First-principles data

formula  symmetry  case  method  remark  result  experiment
Ru2Co3Pd2  C2/m  keeping the Fe2Co3Pd2 lattice  PBEsol+DMFT  -  largest screened d-shell local moment in the paramagnetic phase 0.950 Bohr magnetons; maximum instantaneous local moment of a d shell 1.677 Bohr magnetons; quasiparticle mass enhancement 1/Z 1.921  -
MgVO3  Cmcm  -3% equibiaxial strain in (010)  DFT-PBEsol  -  largest local magnetic moment (spin contribution) 0.988 Bohr magnetons; median optical excitation energy 6.516 eV; direction-averaged in-plane stress σ_ip (positive for tension) -6.250 GPa  -
Ga2S3  Cm  +0.8% uniaxial strain along [001]  LMBJ  -  electron effective mass m* 0.49 mₑ  -
Hf2Ti2Hg2AlGa  Pmm2  -  MS-B86bl  doubtful: it includes the strain energy of another functional's geometry  formation enthalpy -0.31 eV atom⁻¹  -
Pt4NiCu5  P4/mmm  +2% equibiaxial strain in (001)  vdW-DF-cx  -  net magnetic moment μ 0.04 Bohr magnetons per atom  -
InAlB2N4  I-42m  -  DFT (r2SCAN)  doubtful  hole effective mass m_h* harmonically averaged over directions 0.624 mₑ  -
CoPtPd2Si5  P3m1  -  rMS-RPBEl  -  DOS within ~0.2 eV of E_F 0.359 states/eV per atom  -
zinc-blende CdS  -  -  hybrid DFT (HSE06)  -  electron effective mass m* 0.17 mₑ  CdS (wurtzite, P63mc): electron mass 0.21 m_e (300 K)